LAK on r2SCAN geometries predicts that a Zn atom (neighbours O at 1.85, 1.87 and 2.00 Å; nearest metal Ga at 3.04 Å; 2.22 Å from the defect) at an O vacancy (charge +2; the missing O was bonded to 1 In, 1 Ga and 2 Zn; nearest metals Zn at 2.2 Å, In at 2.5 Å, Ga at 2.7 Å, Zn at 3.0 Å and In at 3.5 Å) in amorphous InGaZnO4 (cooled at 3 K/ps) (remark: such values missed their lab check; a learned potential made the glass; includes a lasting rearrangement of the glass) has a ⁶⁷Zn NMR quadrupolar coupling parameter C_Q of 51.5 MHz and a quadrupolar asymmetry of 0.56.